DFT results

formula; symmetry; functional; volume per atom [Å³ per atom]
Mg2PbSiAs4; I-4; BEEF-vdW; 27.4